DFT results

rev-vdW-DF2 predicts that the reaction Ru(EtCp)(dmpd)* → Ru(EtCp)* + dmpd* on Ru(0001) precovered with 10.1 H per nm² (1.59 nm² cell, dmpd: 2,4-dimethylpentadienyl) (remark: this method missed its lab check on clean surfaces' barriers; the search may have missed a lower arrangement of the layer; only an estimate, as no saddle converged; further bonds break past the saddle) has an activation energy from the adsorbed reactant of 0.68 eV.
RPBE//rev-vdW-DF2 predicts that the surface dissociation step CH$_{2}$NH* + * → CHNH* + H* on Co/Si-terminated CoSi$_{2}$(110) has an activation energy from the adsorbed reactant of 0.75 eV and an apparent activation energy relative to the gas-phase reactant of -0.57 eV.
r2SCAN+rVV10//rev-vdW-DF2 predicts that the transfer of one N(CH$_{3}$)$_{2}$ ligand from adsorbed Al(N(CH$_{3}$)$_{2}$)2 to the Al/Ni-terminated NiAl(110) surface to leave adsorbed Al(N(CH$_{3}$)$_{2}$) (remark: the same calculation in rev-vdW-DF2 missed its lab check) has an activation energy from the adsorbed reactant of 1.10 eV.
r2SCAN+rVV10//rev-vdW-DF2 predicts that the reaction SiCl2I2* → SiCl2I* + I* on Ni/Si-terminated NiSi(111) (remark: the same calculation in rev-vdW-DF2 missed its lab check) has an activation energy from the adsorbed reactant of 0.21 eV and an apparent activation energy relative to the gas-phase reactant of -0.52 eV.
rev-vdW-DF2 gives SiCl$_{3}$* dissociation to SiCl$_{2}$* and Cl* on C54-phase TiSi$_{2}$(131) with mixed Si/Ti termination (indexed with a < b < c) (remark: this method missed its lab check) an activation energy from the adsorbed reactant of 0.05 eV.
rev-vdW-DF2 gives the reaction CCC* → C2* + C* on Mo(321) (remark: this method missed its lab check) an activation energy from the adsorbed reactant of 0.45 eV.
optB88-vdW//rev-vdW-DF2 predicts that the surface reaction CH$_{3}$CH$_{2}$C(O)CHCHCHCH_ads → CH$_{3}$CH$_{2}$C(O)CCHCHCH_ads + H_ads on single-crystal Co(0001) (remark: the same calculation in rev-vdW-DF2 missed its lab check) has an activation energy from the adsorbed reactant of 0.70 eV.
r2SCAN+rVV10//rev-vdW-DF2 predicts that the surface dissociation step CH$_{3}$NH$_{2}$* + * → CH$_{3}$NH* + H* on Co/Si-terminated CoSi(100) (remark: the same calculation in rev-vdW-DF2 missed its lab check; the slab's lower magnetic state isn't used) has an activation energy from the adsorbed reactant of 1.19 eV and an apparent activation energy relative to the gas-phase reactant of -0.41 eV.